First-principles data

We ran PET-OMat-S (machine-learned potential) on Pd<sub>3</sub>InSn<sub>2</sub> in Cmmm and found that its highest zone-center phonon frequency of the computed cell is 221.3 cm⁻¹.
When NiCuIn in Imma is calculated with SevenNet-0 (machine-learned potential), the minimum optical phonon frequency ω<sub>min</sub> at the Γ point (imaginary modes negative) is -36.59 cm⁻¹.
When ScAgCuSi in F-43m is calculated with rMS-RPBEl, the computed band gap is 0.00 eV.
We ran PET-MAD-S 1.6 (machine-learned potential) on ScCuSi in P6<sub>3</sub>/mmc (+0.8% biaxial strain in the (0001) plane) and found that its volume per atom is 15.9 Å³/atom.